{"compound": "a vacancy on an inner site of N in free-standing monolayer WSi2N4", "method": "r2SCAN+rVV10+SOC", "remark": "such values missed their lab check", "(+/0) level relative to the valence band maximum [eV]": 0.62, "(+/0) level's depth below the conduction band minimum [eV]": 1.61, "(+1/0) charge transition level relative to the vacuum level [eV]": -4.60, "(0/−) level relative to the valence band maximum [eV]": 1.55, "(0/−) level's depth below the conduction band minimum [eV]": 0.68, "(0/-1) charge transition level relative to the vacuum level [eV]": -3.66}
{"compound": "beta-Si₃N₄", "space_group": "P6₃/m", "system": "As at an interstitial site", "method": "DFT-HSE06", "remark": "a lower state may be missing; the host's gap may be too narrow; this method missed its lab check", "(2+/+) level relative to the valence band maximum [eV]": 1.68, "(2+/+) level's depth below the conduction band minimum [eV]": 4.09, "(+/0) level relative to the valence band maximum [eV]": 2.84, "(+/0) level's depth below the conduction band minimum [eV]": 2.92, "(0/−) level relative to the valence band maximum [eV]": 3.20, "(0/−) level's depth below the conduction band minimum [eV]": 2.57}
{"compound": "added indium atom in sp²-hybridized amorphous BN", "system": "ensemble mean over amorphous models, lowest-energy site in each", "method": "r2SCAN+rVV10 on r2SCAN geometries", "remark": "not checked against measurements; the glass is a bond-switching model; charge or spin leaves the guest in some cells; inside a band", "(2+/+) level relative to the valence band maximum [eV]": -0.53}
{"compound": "N on S's site in free-standing monolayer SnS (puckered)", "method": "DFT-HSE06", "remark": "such values missed their lab check", "(+/0) level relative to the valence band maximum [eV]": 0.46, "(+/0) level's depth below the conduction band minimum [eV]": 1.77, "(+1/0) charge transition level relative to the vacuum level [eV]": -4.75, "(0/−) level relative to the valence band maximum [eV]": 0.76, "(0/−) level's depth below the conduction band minimum [eV]": 1.47, "(0/-1) charge transition level relative to the vacuum level [eV]": -4.45}
{"compound": "alpha-Al₂O₃", "space_group": "R3̄c", "system": "Ir at an interstitial site, total magnetic moment 0 μB for q = +3 and 1 μB for q = +2, metastable configuration at q = +2", "method": "DFT-HSE06", "remark": "the same atoms are lower as another defect", "(3+/2+) level relative to the valence band maximum [eV]": 4.62, "(3+/2+) level's depth below the conduction band minimum [eV]": 3.50}
{"compound": "GaN", "system": "W at the Ga position, most stable configuration of each charge state", "method": "DD-r2SCAN", "remark": "not checked against measurements", "(2+/+) level relative to the valence band maximum [eV]": 2.01, "pressure dependence of the (+2/+1) level above E_V, d(E_T − E_V)/dP [meV/GPa]": -4, "pressure derivative of the (+2/+1) level depth below the conduction-band minimum [meV/GPa]": 42}
{"compound": "4H-SiC", "system": "Pd at the Si position, most stable configuration of each charge state", "method": "DFT-HSE06", "remark": "not checked against measurements", "(0/−) level relative to the valence band maximum [eV]": 1.56, "pressure dependence of the (0/-1) level above E_V, d(E_T − E_V)/dP [meV/GPa]": 7, "pressure derivative of the (0/-1) level depth below the conduction-band minimum [meV/GPa]": -5}
{"compound": "MgO", "space_group": "Fm-3m", "system": "Sn on Mg's site, in its lowest form at each charge", "method": "DFT-r2SCAN", "remark": "not checked against measurements", "(2+/0) level relative to the valence band maximum [eV]": 3.71, "pressure dependence of the (+2/0) level above E_V, d(E_T − E_V)/dP [meV/GPa]": 27, "pressure derivative of the (+2/0) level depth below the conduction-band minimum [meV/GPa]": 35}
{"compound": "B-Ta2O5", "space_group": "C2/c", "system": "Ag on Ta's site", "method": "DD-RSH-CAM", "remark": "less sure for a partly filled d or f shell", "(3−/4−) level relative to the valence band maximum [eV]": 3.50, "(3−/4−) level's depth below the conduction band minimum [eV]": 2.15}
{"compound": "zinc-blende GeSi", "space_group": "F-43m", "system": "Pd on Si's site", "method": "DD-RSH-CAM", "remark": "less sure for a partly filled d or f shell", "(0/−) level relative to the valence band maximum [eV]": 0.76, "(0/−) level's depth below the conduction band minimum [eV]": 0.25}
{"compound": "Pb2ZrTiO6", "space_group": "R3m", "system": "F on O's site, on the 9b site with 1 Ti + 1 Zr neighbours at a mean 2.05 Å", "method": "r2SCAN with HSE06 band edges + a polaron self-interaction correction", "remark": "the host's gap is unsure; this method missed its lab check", "(+/0) level relative to the valence band maximum [eV]": 3.25, "(+/0) level's depth below the conduction band minimum [eV]": 0.63}
{"compound": "Si", "system": "Mo at an interstitial site", "lab value": "Si (Fd-3m): defect level above the valence band = 0.28 eV (single crystal, for Mo, single donor, interstitial Mo, average of several groups' results)", "method": "DD-RSH-CAM", "remark": "a lower state may be missing; less sure for a partly filled d or f shell; this method missed its lab check", "(+/0) level relative to the valence band maximum [eV]": 0.30, "(+/0) level's depth below the conduction band minimum [eV]": 0.79}
{"compound": "tetragonal ZrO₂", "system": "Pt at an interstitial site", "method": "G0W0@r2SCAN + r2SCAN relaxation energies", "remark": "a lower state may be missing; spin-orbit coupling matters here, and is left out; less sure for a partly filled d or f shell; an unsure finite-size correction; the host's gap may be too narrow; not converged with the cell's size; not checked against measurements", "(5+/4+) level relative to the valence band maximum [eV]": 0.82, "(4+/2+) level relative to the valence band maximum [eV]": 2.45}
{"compound": "substitutional Zr on the W site in freestanding 2H-WS₂ monolayer", "method": "dielectric-dependent range-separated hybrid r2SCAN", "remark": "depends on the cell's size; such values missed their lab check", "(+/0) level relative to the valence band maximum [eV]": 0.21, "(+/0) level's depth below the conduction band minimum [eV]": 2.71, "(+1/0) charge transition level relative to the vacuum level [eV]": -6.22}
{"compound": "baddeleyite-type HfO₂", "system": "complex formed by Sn at the Hf position and F at the O position, most stable configuration of each charge state", "method": "DFT-r2SCAN", "remark": "its two charges lie on unlike sites or axes; not checked against measurements", "(+/−) level relative to the valence band maximum [eV]": 3.43, "pressure dependence of the (+1/-1) level above E_V, d(E_T − E_V)/dP [meV/GPa]": 47, "pressure derivative of the (+1/-1) level depth below the conduction-band minimum [meV/GPa]": -42}
{"compound": "α-SnO", "space_group": "P4/nmm", "system": "P at the O position", "method": "DD-RSH-CAM + a hydrogenic model with r2SCAN's band mass", "remark": "an unsure finite-size correction; the host's gap may be too wide; this method missed its lab check", "(0/−) level relative to the valence band maximum [eV]": 0.11, "(0/−) level's depth below the conduction band minimum [eV]": 0.39}
{"compound": "O at an interstitial site in amorphous In-Ga oxide (In:Ga = 2:1 at. ratio)", "system": "site relaxing to an O–O peroxide dimer in the 0 charge state, with neighbors Ga at 1.98 Å and In at 2.26 Å on one end, two In at 2.22 and 2.24 Å on the other", "method": "DFT-r2SCAN", "remark": "a learned potential made the glass; not checked against measurements, and a related check on crystals missed; one site in one model", "(0/2−) level relative to the valence band maximum [eV]": 0.79}
{"compound": "N_Te–V_Te complex with both defects in the same Te plane of free-standing monolayer 2H-MoTe₂", "method": "rev-vdW-DF2", "remark": "such values missed their lab check", "(+/0) level relative to the valence band maximum [eV]": -0.15, "(+/0) level's depth below the conduction band minimum [eV]": 1.26, "(+1/0) charge transition level relative to the vacuum level [eV]": -5.23, "(0/−) level relative to the valence band maximum [eV]": 0.47, "(0/−) level's depth below the conduction band minimum [eV]": 0.63, "(0/-1) charge transition level relative to the vacuum level [eV]": -4.61}
{"compound": "beta-Ga₂O₃", "space_group": "C2/m", "system": "N at an interstitial site, total magnetic moment 1 μB for q = 0 and 0 μB for q = -1, metastable configuration at q = -1", "method": "DD-r2SCAN", "(0/−) level relative to the valence band maximum [eV]": 4.57, "(0/−) level's depth below the conduction band minimum [eV]": 0.97}
{"compound": "C interstitial inside the layer of free-standing monolayer 2H-WSe₂", "method": "rev-vdW-DF2", "remark": "the same atoms are lower as another defect; such values missed their lab check", "(+/0) level relative to the valence band maximum [eV]": -0.22, "(+/0) level's depth below the conduction band minimum [eV]": 1.82, "(+1/0) charge transition level relative to the vacuum level [eV]": -5.54}
{"compound": "Al₃YN₄", "space_group": "Cm", "system": "C at an interstitial site, chemically ordered alloy", "method": "r2SCAN with HSE06 band edges", "remark": "a lower state may be missing; the host's gap may be too narrow", "(2+/+) level relative to the valence band maximum [eV]": 1.83, "(2+/+) level's depth below the conduction band minimum [eV]": 1.88, "(−/2−) level relative to the valence band maximum [eV]": 3.10, "(−/2−) level's depth below the conduction band minimum [eV]": 0.61}
{"compound": "alpha-AlF3", "space_group": "R-3c", "system": "Si on F's site", "method": "DFT-HSE06", "remark": "the host's gap may be too narrow", "(+/0) level relative to the valence band maximum [eV]": 7.18, "(+/0) level's depth below the conduction band minimum [eV]": 3.36, "(0/−) level relative to the valence band maximum [eV]": 8.33, "(0/−) level's depth below the conduction band minimum [eV]": 2.21, "(−/2−) level relative to the valence band maximum [eV]": 9.52, "(−/2−) level's depth below the conduction band minimum [eV]": 1.02}
{"compound": "Ti adatom on free-standing monolayer h-BN", "method": "dielectric-dependent range-separated hybrid r2SCAN", "remark": "such values missed their lab check", "(2+/+) level relative to the valence band maximum [eV]": -0.03, "(+2/+1) charge transition level relative to the vacuum level [eV]": -7.88, "(+/0) level relative to the valence band maximum [eV]": 3.70, "(+1/0) charge transition level relative to the vacuum level [eV]": -4.15}
{"compound": "ZrSiO₄", "space_group": "I4₁/amd", "system": "oxygen divacancy, most stable configuration of each charge state", "method": "DD-r2SCAN", "remark": "not checked against measurements", "(+/0) level relative to the valence band maximum [eV]": 4.67, "pressure dependence of the (+1/0) level above E_V, d(E_T − E_V)/dP [meV/GPa]": -8, "pressure derivative of the (+1/0) level depth below the conduction-band minimum [meV/GPa]": 35}
{"compound": "ZnGaInO₄", "space_group": "P2/m", "system": "complex formed by an O monovacancy and Mg at the Zn position, with an ordered cation distribution, O site with local environment 3 In + 1 Zn, mean neighbour distance 2.12 Å, net spin moment 1 μB when the charge is +1 and 0 μB when it is 0, in a metastable geometry when it is 0", "method": "DD-r2SCAN", "remark": "one charge is never the lowest (negative U); the pair isn't bound at some charges", "(+/0) level relative to the valence band maximum [eV]": 3.21, "(+/0) level's depth below the conduction band minimum [eV]": 0.87}
{"compound": "Al7BN8", "space_group": "Cm", "system": "Zn on Al's site, an ordered alloy, on the 4b site with 4 N neighbours at a mean 1.90 Å", "method": "r2SCAN with HSE06 band edges", "remark": "the host's gap may be too narrow; this method missed its lab check", "(2+/−) level relative to the valence band maximum [eV]": 1.19, "(2+/−) level's depth below the conduction band minimum [eV]": 3.90}
{"compound": "cubic Y2O3", "space_group": "Ia-3", "system": "Cl on O's site", "method": "DFT-HSE06", "remark": "a lower state may be missing; the host's gap may be too narrow; this method missed its lab check", "(+/0) level relative to the valence band maximum [eV]": 4.87, "(+/0) level's depth below the conduction band minimum [eV]": 0.78}
{"compound": "wurtzite CdSe", "system": "Si at an interstitial site", "method": "DD-RSH-CAM", "remark": "a lower state may be missing; the guest may have taken a host atom's site; spin-orbit coupling matters here, and is left out; this method missed its lab check", "(4+/2+) level relative to the valence band maximum [eV]": 0.73, "(4+/2+) level's depth below the conduction band minimum [eV]": 1.37}
{"compound": "H substitutional at the Se site of freestanding single-layer 1T-SnSe₂", "method": "r2SCAN+rVV10+SOC", "remark": "a shallow level, mostly set by the cell's size; depends on the cell's size; such values missed their lab check", "(+/0) level relative to the valence band maximum [eV]": 0.76, "(+/0) level's depth below the conduction band minimum [eV]": 0.32, "(+1/0) charge transition level relative to the vacuum level [eV]": -5.54}
{"compound": "AlN", "system": "As at the N position", "method": "DFT-HSE06", "remark": "a charge may not be stable; an unsure finite-size correction; the host's gap may be too narrow", "(6+/3+) level relative to the valence band maximum [eV]": 0.25, "(6+/3+) level's depth below the conduction band minimum [eV]": 5.35}
{"compound": "chlorine adatom on a single layer of MoSi₂N₄ in vacuum, with no substrate", "method": "r2SCAN+rVV10+SOC", "remark": "such values missed their lab check", "(+/0) level relative to the valence band maximum [eV]": -0.20, "(+/0) level's depth below the conduction band minimum [eV]": 2.11, "(+1/0) charge transition level relative to the vacuum level [eV]": -5.68, "(0/−) level relative to the valence band maximum [eV]": 0.63, "(0/−) level's depth below the conduction band minimum [eV]": 1.27, "(0/-1) charge transition level relative to the vacuum level [eV]": -4.84}
{"compound": "Ta on Mo's site in free-standing monolayer MoSSe (Janus 2H)", "method": "rev-vdW-DF2", "remark": "such values missed their lab check", "(0/−) level relative to the valence band maximum [eV]": 0.47, "(0/−) level's depth below the conduction band minimum [eV]": 1.14, "(0/-1) charge transition level relative to the vacuum level [eV]": -5.39}